When Ag4HClBr2 in P2/m, no. 10 is calculated with hybrid DFT (HSE06), the ρ_calc is 6.464 g/cc, the nearest-neighbor distance averaged over all atoms is 2.368 angstrom, the a is 6.873 angstrom, the lattice parameter b is 3.785 angstrom, the unit cell dimension c is 6.918 angstrom and the β (conventional cell) is 116.4 degrees. When SrK2SiS3Se in P1 is calculated with DFT (PBEsol), the ρ_calc is 2.973 g/cc, the nearest-neighbor distance averaged over all atoms is 2.494 angstrom, the a is 6.202 angstrom, the lattice parameter b is 6.305 angstrom, the unit cell dimension c is 6.345 angstrom and the average of the 5 shortest interatomic distances from the K site is 3.187 angstrom. When Mo3SSe2Te3 in P3m1 is calculated with rVV10, the ρ_calc is 6.796 g/cc, the nearest-neighbor distance averaged over all atoms is 2.620 angstrom, the a is 3.436 angstrom, the unit cell dimension c is 20.57 angstrom and the average of the 6 shortest interatomic distances from the Mo site is 2.665 angstrom. When InB3P3Sb in P3m1 is calculated with DFT (r2SCAN), the ρ_calc is 4.611 g/cc, the nearest-neighbor distance averaged over all atoms is 2.091 angstrom, the a is 3.529 angstrom, the unit cell dimension c is 12.09 angstrom and the average of the 4 shortest interatomic distances from the B site is 2.131 angstrom. We ran DFT (r2SCAN) on Ti3Rh2Ag in P4/mmm, no. 123 and found that its ρ_calc is 8.089 g/cc, its nearest-neighbor distance averaged over all atoms is 2.709 angstrom, its a is 2.957 angstrom, its unit cell dimension c is 10.74 angstrom and its average distance from the Ti site to its first coordination shell is 2.838 angstrom. When BeZn4Se3Te2 in Imm2, no. 44 is calculated with DFT (r2SCAN), the ρ_calc is 5.314 g/cc, the nearest-neighbor distance averaged over all atoms is 2.455 angstrom, the a is 4.063 angstrom, the lattice parameter b is 4.074 angstrom, the unit cell dimension c is 28.80 angstrom and the average of the 4 shortest interatomic distances from the Be site is 2.400 angstrom. When SrAlSn in P-6m2, no. 187 is calculated with DFT (r2SCAN), the ρ_calc is 4.409 g/cc, the nearest-neighbor distance averaged over all atoms is 2.959 angstrom, the a is 4.585 angstrom, the unit cell dimension c is 4.826 angstrom and the average of the 12 shortest interatomic distances from the Sr site is 3.582 angstrom. We ran hybrid DFT (HSE06) on Li2TiO3 (lithium metatitanate) in Cmmm, no. 65 and found that its ρ_calc is 3.329 g/cc, its nearest-neighbor distance averaged over all atoms is 1.960 angstrom, its a is 3.954 angstrom, its lattice parameter b is 9.349 angstrom, its unit cell dimension c is 2.961 angstrom and its average of the 6 shortest interatomic distances from the Ti site is 1.962 angstrom. When Li2TiO3 (β, C2/c) is measured, the density is 3.411 g/cm³ (ceramic, biphasic sample, nominal 90 mol% Li2TiO3 in Li4SiO4, XRD Rietveld refinement). We ran DFT (r2SCAN) on Cs2AuI in Cmcm, no. 63 and found that its ρ_calc is 4.911 g/cc, its a is 5.251 angstrom, its lattice parameter b is 28.30 angstrom and its average of the 6 shortest interatomic distances from the I site is 3.800 angstrom. We ran hybrid DFT (HSE06) on CdIn2SiP4 in I-42m, no. 121 and found that its ρ_calc is 4.378 g/cc, its nearest-neighbor distance averaged over all atoms is 2.372 angstrom, its a is 5.799 angstrom, its unit cell dimension c is 11.14 angstrom and its average distance between P and its 4 nearest neighbours is 2.485 angstrom. When IrBiSe in P213, no. 198 is calculated with DFT (r2SCAN), the ρ_calc is 12.49 g/cc, the nearest-neighbor distance averaged over all atoms is 2.610 angstrom, the a is 6.345 angstrom and the average of the 4 shortest interatomic distances from the Se site is 2.612 angstrom. Measurements on it find a density of 12.82 g/cm³ (pyrite type, 298 K, ordered, X-ray density) and a = 6.29 Å (pyrite type, 298 K, ordered). When MoCu2Al in P4mm, no. 99 is calculated with DFT (r2SCAN), the ρ_calc is 7.871 g/cc, the nearest-neighbor distance averaged over all atoms is 2.543 angstrom, the a is 2.748 angstrom, the unit cell dimension c is 6.986 angstrom and the average of the 12 shortest interatomic distances from the Mo site is 2.729 angstrom. When MgAl2Te4 in P-42m is calculated with DFT (r2SCAN), the ρ_calc is 4.276 g/cc, the nearest-neighbor distance averaged over all atoms is 2.669 angstrom, the a is 5.987 angstrom, the unit cell dimension c is 6.378 angstrom and the average of the 4 shortest interatomic distances from the Al site is 2.650 angstrom. We ran DFT (r2SCAN) on K5LiO2Po in P4/mmm, no. 123 and found that its ρ_calc is 2.780 g/cc, its nearest-neighbor distance averaged over all atoms is 2.513 angstrom, its a is 5.343 angstrom, its unit cell dimension c is 9.279 angstrom and its average of the 2 shortest interatomic distances from the Li site is 1.771 angstrom. When CdHg3SSe2Te in Cm is calculated with DFT (r2SCAN), the ρ_calc is 7.177 g/cc, the nearest-neighbor distance averaged over all atoms is 2.621 angstrom, the a is 8.785 angstrom, the lattice parameter b is 8.779 angstrom, the unit cell dimension c is 7.586 angstrom and the β (conventional cell) is 125.3 degrees. We ran DFT (r2SCAN) on BaZnAl3 in I4mm, no. 107 and found that its ρ_calc is 4.149 g/cc, its nearest-neighbor distance averaged over all atoms is 2.823 angstrom, its a is 4.434 angstrom, its unit cell dimension c is 11.55 angstrom and its average distance from the Al site to its first coordination shell is 2.707 angstrom. We ran DFT (PBEsol) on ordered CuInTe1.5S0.5 in C2, no. 5 and found that its ρ_calc is 5.902 g/cc, its nearest-neighbor distance averaged over all atoms is 2.444 angstrom, its a is 13.43 angstrom, its lattice parameter b is 5.999 angstrom, its unit cell dimension c is 6.018 angstrom and its β (conventional cell) is 116.5 degrees. When Zr4AlC2Sb in P-6m2, no. 187 is calculated with DFT (PBEsol), the ρ_calc is 6.481 g/cc, the nearest-neighbor distance averaged over all atoms is 2.475 angstrom, the a is 3.339 angstrom, the unit cell dimension c is 14.27 angstrom and the average of the 12 shortest interatomic distances from the Al site is 3.185 angstrom. We ran hybrid DFT (HSE06) on SrTaNO2 in P4mm, no. 99 and found that its ρ_calc is 7.755 g/cc, its nearest-neighbor distance averaged over all atoms is 2.080 angstrom, its a is 3.969 angstrom, its unit cell dimension c is 4.276 angstrom and its average of the 12 shortest interatomic distances from the Sr site is 2.891 angstrom. When Ca2Mg2AsTe2Cl in Imm2, no. 44 is calculated with DFT (r2SCAN), the ρ_calc is 3.762 g/cc, the nearest-neighbor distance averaged over all atoms is 2.830 angstrom, the a is 5.868 angstrom, the lattice parameter b is 6.013 angstrom, the unit cell dimension c is 12.37 angstrom and the average of the 6 shortest interatomic distances from the Te site is 3.032 angstrom. When BaAg2SiTe3Se in Cm, no. 8 is calculated with DFT (r2SCAN), the ρ_calc is 5.664 g/cc, the nearest-neighbor distance averaged over all atoms is 2.637 angstrom, the a is 8.914 angstrom, the lattice parameter b is 10.65 angstrom, the unit cell dimension c is 6.762 angstrom and the β (conventional cell) is 129.6 degrees. We ran DFT (r2SCAN) on hcp calcium and found that its ρ_calc is 1.530 g/cc, its nearest-neighbor distance averaged over all atoms is 3.935 angstrom, its a is 3.935 angstrom, its unit cell dimension c is 6.489 angstrom and its shortest Ca nearest-neighbor distance is 3.935 angstrom. Experimentally, it has a = 3.98, c = 6.52 Å (hcp, above 450 C). Experimentally, Ca (α fcc, Fm-3m) has a density of 1550 kg/m³ (298 K). When ZrNi4Au in F-43m, no. 216 is calculated with DFT (r2SCAN), the ρ_calc is 11.17 g/cc, the nearest-neighbor distance averaged over all atoms is 2.527 angstrom, the a is 6.775 angstrom and the average of the 16 shortest interatomic distances from the Zr site is 2.841 angstrom. When ordered CdBr0.5Cl2.5 in C2, no. 5 is calculated with DFT (PBEsol), the ρ_calc is 2.996 g/cc, the nearest-neighbor distance averaged over all atoms is 2.436 angstrom, the a is 11.78 angstrom, the lattice parameter b is 6.103 angstrom, the unit cell dimension c is 8.809 angstrom and the β (conventional cell) is 122.5 degrees. When TaGaSeCl4 in C2 is calculated with r2SCAN+rVV10, the ρ_calc is 4.272 g/cc, the nearest-neighbor distance averaged over all atoms is 2.415 angstrom, the a is 10.98 angstrom, the lattice parameter b is 5.671 angstrom, the unit cell dimension c is 6.537 angstrom and the β (conventional cell) is 115.8 degrees. We ran DFT (PBEsol) on BaGeF4 in P4/mmm and found that its ρ_calc is 4.892 g/cc, its nearest-neighbor distance averaged over all atoms is 2.451 angstrom, its a is 4.069 angstrom, its unit cell dimension c is 5.863 angstrom and its average of the 8 shortest interatomic distances from the Ge site is 2.421 angstrom. We ran DFT (r2SCAN) on MgAg2GeS4 in P-42m, no. 111 and found that its ρ_calc is 4.102 g/cc, its nearest-neighbor distance averaged over all atoms is 2.343 angstrom, its a is 5.499 angstrom, its unit cell dimension c is 5.903 angstrom and its average of the 4 shortest interatomic distances from the Ge site is 2.239 angstrom. When Zr3Mo in P4/nmm, no. 129 is calculated with DFT (r2SCAN), the ρ_calc is 7.298 g/cc, the nearest-neighbor distance averaged over all atoms is 2.931 angstrom, the a is 3.379 angstrom, the unit cell dimension c is 14.73 angstrom and the average distance from the Zr site to its first coordination shell is 3.197 angstrom. When Mg3GaO in Pm-3m, no. 221 is calculated with DFT (r2SCAN), the ρ_calc is 3.470 g/cc, the nearest-neighbor distance averaged over all atoms is 2.293 angstrom, the a is 4.234 angstrom and the average of the 6 shortest interatomic distances from the O site is 2.117 angstrom. When Ba3GeS5 in P-43m, no. 215 is calculated with DFT (r2SCAN), the ρ_calc is 3.683 g/cc, the nearest-neighbor distance averaged over all atoms is 2.647 angstrom, the a is 6.625 angstrom and the average nearest-neighbor distance for sulfur atoms is 2.432 angstrom. Experimentally, Ba3GeS5 (orthorhombic, Pnma) has a density of 4.329 g/cm³ (single crystal, calculated from lattice parameters, X-ray). When Hf3NbCN3 in Pmmm, no. 47 is calculated with DFT (r2SCAN), the ρ_calc is 12.21 g/cc, the nearest-neighbor distance averaged over all atoms is 2.252 angstrom, the a is 3.200 angstrom, the lattice parameter b is 4.527 angstrom, the unit cell dimension c is 6.409 angstrom and the average of the 6 shortest interatomic distances from the Nb site is 2.277 angstrom. We ran DFT (r2SCAN) on WRu3 in Pmm2, no. 25 and found that its ρ_calc is 14.36 g/cc, its nearest-neighbor distance averaged over all atoms is 2.675 angstrom, its a is 2.759 angstrom, its lattice parameter b is 4.337 angstrom, its unit cell dimension c is 4.708 angstrom and its shortest W nearest-neighbor distance is 2.684 angstrom.